Simulation summary

DFT (PBEsol) predicts that the (110) surface of Ba5AgZn4 (space group P4/mmm) (t_film = 5.7 Å) has a surface energy per unit area of 0.48 J/m^2.